WSnS2Se2, two-dimensional (2D) nanosheet / rev-vdW-DF2 (remark: doubtful) / WF 5.85 eV
LaAs2 (P2_1/c, #14) / HSE06 hybrid DFT / unit-cell edge length a 4.229 Å / lattice constant b 6.960 Å / c-axis length 10.69 Å / ρ_calc 6.362 g/cm3 / average nearest-neighbour interatomic distance 2.664 Å / β (conventional cell) 106.6 deg; vs experiment: LaAs2 (high-temperature LaAs2 type (above 750 C), C2/c): density = 6.389 g/cm³ (B2/b setting, gamma = 135.16 deg, X-ray diffraction)
MgPb4Se5 (110) (C2/m, #12), 12.0 Å thin film / WC / conduction band minimum below the vacuum level 3.46 eV
Sc2InSe (11-20) (P6_3/mmc, #194), 9.1 Å thin film / GGA-PBEsol / surface energy per unit area 1.06 J m⁻²
avogadrite (KBF4) (Pnma), (100) surface, 13.0 Å film / HSE06 hybrid DFT / theoretical energy band gap 9.15 eV
ZrTi3Nb3, (001) film, about 15 Å thick (on the ordered crystal's own axes), with Hf for the outermost Zr / OFR2 / WF 3.41 eV
WCo2Ni (I-4m2) / SevenNet-0 (machine-learned potential) / average volume per atom 11.8 Å^3/atom
Ta5WMo4 (110) (P4/mmm, #123), 9.0 Å thin film / HSE06 hybrid DFT / WF 4.78 eV
BaPtPdIn2 (P4/nmm, #129) / MS0 / theoretical energy band gap 0.00 eV
MgZrTiO5 (Cmc2_1, #36) / GGA-PBEsol / theoretical widest band gap in the vicinity of the Fermi level 3.337 eV / theoretical HOMO-LUMO energy gap ΔEHL 3.337 eV
Sc3Ru3BP2 (P-62m, #189) / HSE12s / theoretical energy band gap 0.00 eV
Cu2FeSiSe4 (Fmm2, #42), Ga_Si center, on 1 of 4 sublattice sites / GGA-PBEsol (remark: doubtful) / net spin magnetization integrated over the cell 0.095 Bohr magnetons / largest local magnetic moment (spin contribution) 3.096 Bohr magnetons
W4Ni3 (Cm), (010) surface, 4.0 Å film / HSE06 hybrid DFT / theoretical energy band gap 0.00 eV
Fe3Sn (P6_3/mmc, #194), Cr_Sn center, on 1 of 6 sublattice sites / PBEsol+DMFT / largest local d moment surviving at long times in the paramagnet 1.628 Bohr magnetons / largest unscreened (instantaneous) d-shell local moment 2.525 Bohr magnetons
Sc5GeSe5 (P-1, #2), neutral V_Se center (site 1 of 3), 33-atom supercell, elemental reference states / r2SCAN+rVV10 (remark: doubtful: it includes the strain energy of another functional's geometry) / energy of formation 4.55 eV
VPd5Cu4 (P4/mmm, #123) / GGA-PBEsol (remark: without LO-TO splitting) / ω_max(Γ) 251 1/cm